| Crystal | System | Method | Remark | Result |
|---|---|---|---|---|
| gas-phase ligand exchange NbCp(CO)4 + AlH3 → NbH(CO)4 + AlH2Cp | - | transition-state theory with Eckart tunneling on r²SCAN-D4//ωB97X-D3(BJ) | not checked against measurements; in ωB97M-V at 300 °C it's limited by the products' separation, so only an upper bound | log10 k at 100 °C (high-pressure limit, k in cm³ molecule⁻¹ s⁻¹) -36.9; log10 k at 200 °C (high-pressure limit, k in cm³ molecule⁻¹ s⁻¹) -30.5; log10 k at 300 °C (high-pressure limit, k in cm³ molecule⁻¹ s⁻¹) -26.3; log10 k at 400 °C (high-pressure limit, k in cm³ molecule⁻¹ s⁻¹) -23.3 |
| gas-phase oxidative addition WCp2 + NH3 → WH(NH2)Cp2 | - | transition-state theory with Eckart tunneling on PBE0-D3(BJ)//ωB97X-D3(BJ) | the same calculation in ωB97M-V missed its lab check on rates; needs a change of spin, so may be far slower; another path, which needs no crossing of spins, may set the rate; may be far slower at low pressure; strong spin-orbit coupling is left out | base-10 logarithm of the bimolecular rate constant in cm³ molecule⁻¹ s⁻¹ for the singlet path at 100 °C in the high-pressure limit -17.7; base-10 logarithm of the bimolecular rate constant in cm³ molecule⁻¹ s⁻¹ for the singlet path at 200 °C in the high-pressure limit -16.9; base-10 logarithm of the bimolecular rate constant in cm³ molecule⁻¹ s⁻¹ for the singlet path at 300 °C in the high-pressure limit -16.3; base-10 logarithm of the bimolecular rate constant in cm³ molecule⁻¹ s⁻¹ for the singlet path at 400 °C in the high-pressure limit -15.8 |
| the gas-phase protolysis SiF3I + HI → SiF2I2 + HF | - | transition-state theory with Eckart tunneling on ωB97M-V//ωB97X-D3(BJ) | this method missed its lab check on rates | log10 k at 100 °C (high-pressure limit, k in cm³ molecule⁻¹ s⁻¹) -38.2; log10 k at 200 °C (high-pressure limit, k in cm³ molecule⁻¹ s⁻¹) -32.9; log10 k at 300 °C (high-pressure limit, k in cm³ molecule⁻¹ s⁻¹) -29.4; log10 k at 400 °C (high-pressure limit, k in cm³ molecule⁻¹ s⁻¹) -27.0 |
| gas-phase CH3OH activation by CoCl2 through oxidative addition to yield CoH(CH3O)Cl2 | - | transition-state theory with Eckart tunneling on ωB97M-V//ωB97X-D3(BJ) | this method missed its lab check on rates; needs a change of spin, so may be far slower; may be far slower at low pressure; a path in another spin may be far faster | log_10(k∞/cm³ molecule⁻¹ s⁻¹) at 100 °C on the doublet surface -51.1; log_10(k∞/cm³ molecule⁻¹ s⁻¹) at 200 °C on the doublet surface -43.1; log_10(k∞/cm³ molecule⁻¹ s⁻¹) at 300 °C on the doublet surface -37.8; log_10(k∞/cm³ molecule⁻¹ s⁻¹) at 400 °C on the doublet surface -34.1 |
| gas-phase abstraction pathway from IrH(PF3)4 + CH3 to Ir(PF3)4 + CH4 | - | transition-state theory with Eckart tunneling on PBE0-D3(BJ)//ωB97X-D3(BJ) | not checked against measurements; overstated, as the saddle lies below the reactants; strong spin-orbit coupling is left out | log10 k at 100 °C (high-pressure limit, k in cm³ molecule⁻¹ s⁻¹) -12.2; log10 k at 200 °C (high-pressure limit, k in cm³ molecule⁻¹ s⁻¹) -12.4; log10 k at 300 °C (high-pressure limit, k in cm³ molecule⁻¹ s⁻¹) -12.5; log10 k at 400 °C (high-pressure limit, k in cm³ molecule⁻¹ s⁻¹) -12.6 |
| formation of W(SiCl2CH3)(CH3)5 from W(CH3)6 and SiCl2 via gas-phase insertion | - | transition-state theory with Eckart tunneling on PBE0-D3(BJ)//ωB97X-D3(BJ) (ωB97X-V for some structures) | the same calculation in ωB97M-V missed its lab check on rates; overstated, as the saddle lies below the reactants; may be far slower at low pressure | log10 k at 100 °C (high-pressure limit, k in cm³ molecule⁻¹ s⁻¹) -13.7; log10 k at 200 °C (high-pressure limit, k in cm³ molecule⁻¹ s⁻¹) -14.0; log10 k at 300 °C (high-pressure limit, k in cm³ molecule⁻¹ s⁻¹) -14.2; log10 k at 400 °C (high-pressure limit, k in cm³ molecule⁻¹ s⁻¹) -14.4 |
| gas-phase CH3CH2I activation by Mo(C6H6)(CO)2 through oxidative addition to yield Mo(C2H5)(C6H6)I(CO)2 | - | transition-state theory with Eckart tunneling on ωB97M-V//ωB97X-D3(BJ) | this method missed its lab check on rates; may be far slower at low pressure; backside and radical paths weren't searched | log10 k at 100 °C (high-pressure limit, k in cm³ molecule⁻¹ s⁻¹) -19.9; log10 k at 200 °C (high-pressure limit, k in cm³ molecule⁻¹ s⁻¹) -19.0; log10 k at 300 °C (high-pressure limit, k in cm³ molecule⁻¹ s⁻¹) -18.3; log10 k at 400 °C (high-pressure limit, k in cm³ molecule⁻¹ s⁻¹) -17.9 |
| the gas-phase silylation WH2Cp2 + SiHCl3 → WH(SiCl3)Cp2 + H2 | - | transition-state theory with Eckart tunneling on r²SCAN-D4//ωB97X-D3(BJ) | not checked against measurements | log10 k at 100 °C (high-pressure limit, k in cm³ molecule⁻¹ s⁻¹) -35.9; log10 k at 200 °C (high-pressure limit, k in cm³ molecule⁻¹ s⁻¹) -31.3; log10 k at 300 °C (high-pressure limit, k in cm³ molecule⁻¹ s⁻¹) -28.3; log10 k at 400 °C (high-pressure limit, k in cm³ molecule⁻¹ s⁻¹) -26.1 |
| gas-phase protolysis Si(CH3)4 + CH3C(O)OH → Si(CH3)3(OC(CH3)(O)) + CH4 | - | transition-state theory with Eckart tunneling on PW6B95-D3(BJ)//ωB97X-D3(BJ) | the same calculation in ωB97M-V missed its lab check on rates | log10 k at 100 °C (high-pressure limit, k in cm³ molecule⁻¹ s⁻¹) -37.8; log10 k at 200 °C (high-pressure limit, k in cm³ molecule⁻¹ s⁻¹) -33.0; log10 k at 300 °C (high-pressure limit, k in cm³ molecule⁻¹ s⁻¹) -29.9; log10 k at 400 °C (high-pressure limit, k in cm³ molecule⁻¹ s⁻¹) -27.6 |
| gas-phase CH4 activation by Rh(CH2CHCH2)(CO)2 through oxidative addition to yield RhH(CH2CHCH2)(CH3)(CO)2 | - | transition-state theory with Eckart tunneling on PW6B95-D3(BJ)//ωB97X-D3(BJ) | the same calculation in ωB97M-V missed its lab check on rates; may be far slower at low pressure | log10 k at 100 °C (high-pressure limit, k in cm³ molecule⁻¹ s⁻¹) -37.0; log10 k at 200 °C (high-pressure limit, k in cm³ molecule⁻¹ s⁻¹) -31.9; log10 k at 300 °C (high-pressure limit, k in cm³ molecule⁻¹ s⁻¹) -28.6; log10 k at 400 °C (high-pressure limit, k in cm³ molecule⁻¹ s⁻¹) -26.1 |
| gas-phase ligand exchange Ir(hfac)(CO)2 + SiH2Cl2 → IrCl(CO)2 + SiH2ClOC(CF3)(CHC(CF3)(O)) | hfac: hexafluoroacetylacetonate | transition-state theory with Eckart tunneling on r²SCAN-D4//ωB97X-D3(BJ) | not checked against measurements | log10 k at 100 °C (high-pressure limit, k in cm³ molecule⁻¹ s⁻¹) -29.6; log10 k at 200 °C (high-pressure limit, k in cm³ molecule⁻¹ s⁻¹) -26.7; log10 k at 300 °C (high-pressure limit, k in cm³ molecule⁻¹ s⁻¹) -24.7; log10 k at 400 °C (high-pressure limit, k in cm³ molecule⁻¹ s⁻¹) -23.3 |
| the gas-phase protolysis SiH(N(CH3)2)3 + HCl → SiHCl(N(CH3)2)2 + HN(CH3)2 | - | transition-state theory with Eckart tunneling on r²SCAN-D4//ωB97X-D3(BJ) | the same calculation in ωB97M-V missed its lab check on rates; overstated, as the saddle lies below the reactants | log10 k at 100 °C (high-pressure limit, k in cm³ molecule⁻¹ s⁻¹) -14.8; log10 k at 200 °C (high-pressure limit, k in cm³ molecule⁻¹ s⁻¹) -14.7; log10 k at 300 °C (high-pressure limit, k in cm³ molecule⁻¹ s⁻¹) -14.5; log10 k at 400 °C (high-pressure limit, k in cm³ molecule⁻¹ s⁻¹) -14.4 |